First-principles data

Sn3Se5S, sheet, +1% biaxial strain in its plane
functional: PBE
remark: doubtful
electron affinity: 5.33 eV

CsHg₄As₃ (P4/mmm)
functional: r²SCAN
lattice constant a: 4.724 Å
density: 8.449 g/cm³
mean distance to the nearest neighbour: 2.910 Å

Ta3Al5 (P4/mmm)
functional: PET-OMAD-S (machine-learned potential)
shear modulus (Hill average): 73.67 GPa
Young's modulus (Hill average): 187.8 GPa
elastic constant C11: 191.8 GPa
elastic constant C12: 131.8 GPa
elastic constant C13: 90.83 GPa
elastic constant C33: 239.6 GPa

ordered Cd₀.₇₅Zn₀.₂₅Se (P2₁), +1% uniaxial deformation along [001]
functional: r²SCAN
mean electron mass: 0.10 m_e

VOBr, sheet, on the lattice of TiOBr
functional: r²SCAN+rVV10
electron affinity: 5.49 eV

CuNi (P6̄m2)
functional: EAM (force field)
volume: 11.5 Å³/atom

GaAlNSb (R3m), at 4 gigapascals
functional: PBE+D3(BJ)
change in volume: -5.182 %

Ba2InNbO6 (P4/mmm)
functional: revPBE
remark: doubtful: the gap is so narrow that the bands may be inverted
mean electron mass: 0.44 m_e

AuAg (Imma)
functional: r²SCAN
remark: doubtful: it includes the strain energy of another functional's geometry
energy relative to the R-3m order: -10.48 meV/atom

GaIn₂AsSb₂ (Imm2)
functional: PET-OMat-S (machine-learned potential)
energy of formation: -0.14 eV/atom

Hf₄Zr₂NbN₇ (C2/m), uniaxial [001] strain of +3%, laterally clamped
functional: PBE
calculated band gap: 0.00 eV

TmAg2B2C (I4/mmm)
functional: SevenNet-l3i5 (machine-learned potential)
volume: 13.8 Å³/atom

ScF₃ (P3̄m1)
functional: PBEsol
static permittivity: 19.5

InS (C2/m), -1% (001) biaxial strain
functional: rev-vdW-DF2
mean electron mass: 0.29 m_e
experimental value: unstrained InS (orthorhombic, Pnnm): electron mass 0.4 m_e

WTiGe2Si2 (P4mm)
functional: PBE
density of states within about 0.2 eV of the Fermi level: 0.339 states/eV per atom

BVO₄ (I4̄)
functional: PBEsol
remark: doubtful
hole mass (harmonic mean over directions): 2.161 m_e